First-principles data

amorphous Ga-Zn oxide (Ga:Zn = 1:2), Zn atom (bonded to 4 O at 1.96 to 2.01 Å), defect-free, quenched sample 3 / LAK on r2SCAN geometries (remark: such values missed their lab check; a learned potential made the glass; the sign means little, as η is near 1) / ⁶⁷Zn quadrupolar coupling constant C_Q: -4.5 MHz
amorphous oxide with a metal composition of In:Ga:Zn = 2:1:3, Zn atom (bonded to 4 O; 3.07 Å from the defect) at interstitial H (charge +1; as a hydroxyl; nearest metals Zn at 2.3 Å, Ga at 2.5 Å, Ga at 2.6 Å, In at 2.6 Å and In at 2.9 Å) / HSE06 on r2SCAN geometries (remark: such values missed their lab check; a learned potential made the glass) / ⁶⁷Zn quadrupolar coupling constant C_Q: 14.7 MHz